First-principles data

Task: estimate the LDA result for a (11-20) film of HgZn2S3 (about 8 Å thick (on the ordered crystal's own axes), with Se for the outermost S).
Answer: ionization potential (IP) 6.1 eV

Task: estimate the PBEsol result for a neutral sulfur antisite on the selenium site (SSe) (3-fold site) in a sheet of Sb₆S₄Se₂Te₃ (30-atom supercell) (remark: doubtful).
Answer: ionization potential (IP) 5.0 eV

Task: estimate the LDA result for a neutral vacancy on the tellurium sublattice (VTe) in a sheet of AlGeTe₃ (40-atom supercell).
Answer: ionization potential (IP) 5.6 eV

Q: What does PBEsol give for the (001) surface of RbNaMgO2 in C2/c (6.9 Å film)?
A: The ionization potential (IP) is 3.7 eV.

Q: What does TPSS give for the (001) face of wolframite InTaO₄ in P2/c (film 10.3 angstroms in thickness)?
A: The ionization potential (IP) is 6.7 eV.

Task: estimate the PBEsol result for the (100) surface of PbCd4Te5 in Imm2 (4.6 Å film).
Answer: ionization potential (IP) 5.5 eV

Task: estimate the HSE06 result for the (100) surface of In6P5As in C2 (6.3 Å film).
Answer: ionization potential (IP) 5.5 eV

Q: What does HSE06 give for a two-dimensional crystal of In₄S₅Br (two solute atoms near each other) (remark: doubtful)?
A: The ionization potential (IP) is 5.5 eV.

Task: estimate the BEEF-vdW result for the (110) face of Ca₂Ti₃O₈ in C2/m (film 10.4 angstroms in thickness).
Answer: ionization potential (IP) 6.3 eV

Task: estimate the r2SCAN result for the (100) face of Fr₂VOF₅ in I4mm (film 12.7 angstroms in thickness).
Answer: ionization potential (IP) 7.8 eV

Q: What does r2SCAN give for the (100) face of MgGaNO in Pca2₁ (film 5.6 angstroms in thickness)?
A: The ionization potential (IP) is 5.2 eV.

Task: estimate the r2SCAN+rVV10 result for the (010) face of MgCdZnTe₃ in Imm2 (film 8.9 angstroms in thickness).
Answer: ionization potential (IP) 5.7 eV

Q: What does SCAN+rVV10 give for the (100) surface of PdSeI2 in P-1 (12.3 Å film)?
A: The ionization potential (IP) is 5.6 eV.

Task: estimate the HSE06 result for a sulfur substitutional on selenium (SSe) (3-fold site) in a sheet of Bi₂Sb₂Se₃Te₃ (1 in every 6 substituted) (remark: doubtful).
Answer: ionization potential (IP) 5.8 eV

Task: estimate the vdW-DF2 result for a two-dimensional crystal of Li₂PdBr₆ in P-31m (2-layer-thick film).
Answer: ionization potential (IP) 7.3 eV

Q: What does r2SCAN give for the (11-20) surface of Ga4NP3 in P3m1 (7.4 Å film)?
A: The ionization potential (IP) is 5.7 eV.

Q: What does mBEEF give for the (100) face of ScAlO₃ perovskite in Pnma (film 7.8 angstroms in thickness)?
A: The ionization potential (IP) is 6.9 eV.

Task: estimate the rVV10 result for a two-dimensional crystal of CaGe₂As₂ in R-3m (1-layer-thick film).
Answer: ionization potential (IP) 4.5 eV

Q: What does PBEsol give for the (100) face of InGa₂As₂Sb in I-4m2 (film 8.4 angstroms in thickness)?
A: The ionization potential (IP) is 4.7 eV.

Q: What does r2SCAN give for the (010) face of SrAu₂SiSe₄ in I222 (film 15.4 angstroms in thickness)?
A: The ionization potential (IP) is 5.4 eV.

Task: estimate the PBEsol result for the (100) face of Sr₂CuGaO₃S in P4/nmm (film 7.7 angstroms in thickness).
Answer: ionization potential (IP) 3.5 eV

Q: What does HSE06 give for the (110) face of Ti₂V₂GaS₈ in Imm2 (film 4.8 angstroms in thickness)?
A: The ionization potential (IP) is 6.1 eV.

Q: What does PBEsol give for the (100) face of β-PbO₂ in P4₂/mnm (film 7.5 angstroms in thickness)?
A: The ionization potential (IP) is 7.6 eV.

Task: estimate the r2SCAN result for a two-dimensional crystal of WO₂Cl₂ in Cc (2-layer-thick film).
Answer: ionization potential (IP) 8.4 eV

Task: estimate the PBEsol result for the (010) surface of YGe2NbO6 in Amm2 (9.3 Å film).
Answer: ionization potential (IP) 6.3 eV

Task: estimate the HSE06 result for the (10-10) face of Cs₄BeP₂ in R-3m (film 5.2 angstroms in thickness).
Answer: ionization potential (IP) 1.5 eV

Task: estimate the HISS result for the (001) face of ferropseudobrookite (FeTi₂O₅) (film 5.0 angstroms in thickness).
Answer: ionization potential (IP) 6.0 eV

Task: estimate the HSE06 result for a sulfur substitutional on chlorine (SCl) in a sheet of MnSn₂O₂Cl₂ (1 in every 10 substituted) (remark: not the ground state).
Answer: ionization potential (IP) 5.7 eV

Task: estimate the HISS+SOC result for the (11-20) face of InAlAsSb in P3m1 (film 10.8 angstroms in thickness).
Answer: ionization potential (IP) 5.3 eV

Task: estimate the HSE06 result for the (11-20) face of Li₂BaCaP₂ in P-3m1 (film 4.4 angstroms in thickness).
Answer: ionization potential (IP) 3.3 eV

Q: What does HISS+SOC give for the (010) face of In₂PSb in Cm (film 8.8 angstroms in thickness)?
A: The ionization potential (IP) is 5.4 eV.

Task: estimate the r2SCAN+D3(BJ) result for a two-dimensional crystal of SnI₂O₆F₂ in P2₁ (2-layer-thick film) (remark: doubtful).
Answer: ionization potential (IP) 7.4 eV